{"formula": "Zr3MoSi2", "sg": "Cmmm, orthorhombic", "xc": "DFT (PBEsol)", "remark": "without LO-TO splitting", "highest phonon wavenumber at q = 0 (without LO–TO splitting) [cm-1]": 343}
{"formula": "Li2SnGeSe3S", "sg": "Cm", "case": "-0.8% biaxial strain in the (100) plane", "xc": "DFT (PBEsol)", "remark": "without LO-TO splitting", "highest phonon wavenumber at q = 0 (without LO–TO splitting) [cm-1]": 385}
{"formula": "nickel monoaluminide", "sg": "Pmmn, orthorhombic", "xc": "r2SCAN meta-GGA", "lattice parameter along the a axis [angstrom]": 2.668, "lattice parameter b [angstrom]": 4.345, "unit-cell edge length c [angstrom]": 4.195, "mass density [g/cm^3]": 5.851, "mean nearest-neighbour (NN) spacing [angstrom]": 2.456, "experimental value": "NiAl (B2, Pm-3m): density 5.9 g/cm³"}
{"formula": "LuCuSi", "sg": "P63/mmc, hexagonal", "xc": "vdW-DF-cx", "N(E) within ~0.2 eV of EF [states/eV per atom]": 0.391}
{"formula": "Cd2Zn3SSe4", "sg": "Cm, monoclinic", "xc": "r2SCAN meta-GGA", "V/N [Å^3/atom]": 24.3}
{"formula": "WC-type ruthenium monoboride", "xc": "r2SCAN meta-GGA", "calculated VBM–CBM gap [eV]": 0.00}
{"formula": "In4AlPSb4", "sg": "R3m, rhombohedral", "xc": "DFT (PBEsol)", "mass density [g/cm^3]": 5.282, "mean nearest-neighbour (NN) spacing [angstrom]": 2.707, "lattice parameter along the a axis [angstrom]": 4.462, "unit-cell edge length c [angstrom]": 54.94, "mean Al-site bond distance (CN = 4) [angstrom]": 2.639}
{"formula": "InScCu4", "sg": "F-43m", "xc": "DFT (PBEsol)", "N(E) within ~0.2 eV of EF [states/eV per atom]": 0.111}
{"formula": "calcium zirconium oxide", "sg": "R3c, rhombohedral", "xc": "DFT (PBEsol)", "mass density [g/cm^3]": 4.545, "mean nearest-neighbour (NN) spacing [angstrom]": 2.102, "lattice parameter along the a axis [angstrom]": 5.633, "unit-cell edge length c [angstrom]": 14.30, "mean Ca-site bond distance (CN = 6) [angstrom]": 2.393, "experimental value": "CaZrO3 (perovskite type, Pnma): density 4.621 g/cm³ (X-ray cell volume)"}
{"formula": "AgHSe", "sg": "Aem2, orthorhombic", "xc": "r2SCAN+D3(BJ)", "lattice parameter along the a axis [angstrom]": 6.771, "lattice parameter b [angstrom]": 5.950, "unit-cell edge length c [angstrom]": 5.959, "mass density [g/cm^3]": 5.197, "mean nearest-neighbour (NN) spacing [angstrom]": 1.818, "shortest H nearest-neighbour distance [angstrom]": 1.471}
{"formula": "TaSe4", "sg": "P4/mcc", "xc": "PET-OMAD-S (machine-learned potential)", "elastic modulus C44 [GPa]": 23.83, "ν_VRH": 0.193, "aggregate compressional wave velocity VP [km/s]": 3.424, "polycrystalline shear wave velocity [km/s]": 2.111, "Debye temperature derived from elastic moduli [K]": 247.4}
{"formula": "MgZnSn2As4", "sg": "I-4, tetragonal", "case": "(100)-plane biaxial strain: +1%", "xc": "r2SCAN meta-GGA", "unit-cell edge length c [angstrom]": 12.02, "mass density [g/cm^3]": 4.874, "mean nearest-neighbour (NN) spacing [angstrom]": 2.539, "shortest Zn nearest-neighbour distance [angstrom]": 2.489, "distance from zinc to the furthest atom in its first coordination sphere [angstrom]": 2.490, "out-of-plane strain ε⊥ for the (100) orientation [%]": -1.104}